According to DFT-r2SCAN, rhombohedral AlSiP (R3m, no. 160) has a vibrational free energy (50 K) of 59 meV/atom, a vibrational free energy (100 K) of 57 meV/atom, a vibrational free energy (200 K) of 49 meV/atom, a vibrational free energy (298 K) of 32 meV/atom, a vibrational free energy (600 K) of -57 meV/atom and a vibrational free energy (1000 K) of -232 meV/atom.